Simulation summary

tetragonal Pt$_3$Al (P4/mbm), nickel on the platinum site (NiPt) (site 1 of 3), 1/24 substitution / LAK (remark: doubtful: it includes the strain energy of another functional's geometry) / substitution energy 0.15 eV
SnGe9Si2 (P3m1), Ga substituting for Sn, 1 in 4 / PBEsol / substitution energy -0.34 eV
WMoTeSe3 (P1), Sb substituting for Se (site 3 of 6), 1 in 12 / r2SCAN+rVV10 / substitution energy 2.08 eV
Se (Pm$\bar{3}$m), substitutional sulfur dopant (SSe), 1/64 substitution / r2SCAN (remark: doubtful) / substitution energy 0.69 eV